Simulation summary

Sc-rich antiphase boundary on (1 0 1) with displacement vector 1/2[1 -1 0] in L12 Al3Sc by RPBE (remark: not checked against measurements) → antiphase domain boundary energy at the elemental aluminum chemical potential 0.741 J m-2
the antiphase boundary on (3 1 0) with displacement vector 1/2[1 -1 1] in CsCl-type ScAl by RPBE (remark: not checked against measurements) → APB formation energy per unit area 0.595 J m-2
Si-rich antiphase boundary on (0 0 1) with displacement vector 1/3[0 0 1] in C11b MoSi2 by r²SCAN (remark: not checked against measurements) → antiphase domain boundary energy at the elemental silicon chemical potential 3.570 J m-2
~[0.34 -0.32 0.29] fault (initially a 1/2[1 -1 1](1 2 1) APB) in IrAl (CsCl structure) by RPBE (remark: not checked against measurements; it slid to another displacement vector as it relaxed) → APB formation energy per unit area 0.922 J m-2
Al-rich (1 0 0) antiphase boundary with displacement vector 1/2[1 -1 1] in CsCl-type NiAl by RPBE (remark: not checked against measurements) → antiphase domain boundary energy at the elemental aluminum chemical potential 0.227 J m-2
antiphase boundary on (0 0 1) with displacement vector 1/2[1 -1 0] in L12 Al3Lu by r²SCAN (remark: not checked against measurements) → APB formation energy per unit area 0.432 J m-2
Os-rich (2 1 0) antiphase boundary with displacement vector 1/2[1 -1 1] in CsCl-type OsAl by r²SCAN (remark: not checked against measurements) → antiphase domain boundary energy at the elemental aluminum chemical potential 1.145 J m-2